Simulation summary

Calculations on Co7 Ir1 [No. 139] with GGA-PBEsol yield a magnetic moment per atom of 1.62 Bohr magnetons per atom.